First-principles data

According to PET-OMAD-S (machine-learned potential), monoclinic As2Au3La (space group C2/m, #12) (remark: without LO-TO splitting) has a highest phonon wavenumber at q = 0 (without LO–TO splitting) of 202 cm^-1.
At the HSE level, tetragonal Al3In2N7Sc2 (space group I4/mmm, #139) ((001) plane strained biaxially by +1.5%, remaining dimensions unchanged) shows a computed smallest direct gap of 1.924 eV.
At the GGA-PBEsol level, rhombohedral ordered Cd0.8Hg0.2Se0.4Te0.6 (space group R3m, #160) (under uniaxial strain of +1.2% in the [11-20] direction) shows a volume of 32 A^3/atom.
According to r²SCAN, orthorhombic Ag2Cu3Sn (space group Amm2, #38) has a ρ_calc of 9.517 g/cm3, an average nearest-neighbor distance of 2.651 angstrom, a lattice parameter a of 3.984 angstrom, a lattice parameter b of 4.004 angstrom, a c lattice constant of 11.48 angstrom and an average of the 13 shortest interatomic distances from the Ag site of 2.889 angstrom.
At the GGA-PBEsol level, tetragonal AlGeNaSe4 (space group I-4, #82) shows a volume of 26 A^3/atom.
According to r²SCAN, tetragonal BiPd2Y (space group P4/mmm, #123) (ordered, space group P4/mmm, 33% unlike pairs) has a ρ_calc of 9.954 g/cm3 and an average nearest-neighbor distance of 2.997 angstrom.
At the r²SCAN level, hexagonal InIr2Y (space group P6_3/mmc, #194) (under uniaxial strain of +1.5% in the [1-100] direction) shows an average transverse strain of -0.571 %.
According to r²SCAN, trigonal ordered Hf1.5Zr0.5CS (space group P3m1, #156) has a volume of 15 A^3/atom.
According to HISS, triclinic C10H12N2O8S2 (space group P-1, #2) (remark: doubtful) has a harmonic mean of the directional hole effective masses of 5.940 m_e.
At the PET-OMAD-S (machine-learned potential) level, rhombohedral Mg7Se5Te2 (space group R3m, #160) shows a volume of 28 A^3/atom.
At the mBJ+SOC level, tetragonal carbon diselenide (space group P4_2/mnm, #136) (P = 4 GPa) shows a computed smallest direct gap of 1.930 eV.
At the r2SCAN+D3(BJ)+SOC level, monoclinic ordered MoTa0.5Nb0.5As3 (space group Cm, #8) (P = 3 GPa) shows a computed band gap of 0.0 eV.